Calculated properties

Formula  Symmetry  System  Theory  Energy of formation [eV per atom]  experimental value
AgAlSeS  Cc  -  r²SCAN  -0.82  -
rock salt tin carbide  -  -  r2SCAN+rVV10  1.21  -
gallium tantalate (GaTaO4)  I4_1md, tetragonal  -  r2SCAN+U  -2.75  -
SrAg2Au4  I4/mmm  -  r²SCAN  -0.39  -
Pb2HfZrO6 (lead hafnium zirconium oxide)  R3, rhombohedral  -  r²SCAN  -2.75  -
LaPt2Al2  P4/nmm  no spin  r²SCAN  -1.20  -
dimagnesium carbide (Mg2C)  Fm-3m, cubic  -  r²SCAN  0.16  -
CdGaAsS  R3m  -  r2SCAN+rVV10  -0.60  -
ThGeS  I4/mmm  -  r2SCAN+rVV10  -1.61  -
Be2TeSe  I-42d, tetragonal  -  r²SCAN  -0.67  -
double perovskite Sr2InOsO6  -  -  r²SCAN  -2.24  -
C-type AlP3O9  Cc  -  r²SCAN  -2.55  -
CuCrF6 (copper chromium fluoride)  R-3, rhombohedral  -  r2SCAN+U  -2.38  -
Y3Co2Ge7 (yttrium cobalt germanide)  Cmmm, orthorhombic  -  r²SCAN  -0.57  -
manganese orthotellurate (Mn3TeO6)  R-3, rhombohedral  -  r²SCAN  -1.68  -
cubic magnesium stannide  -  -  r²SCAN  -0.26  formation enthalpy = -80.6 kJ/mol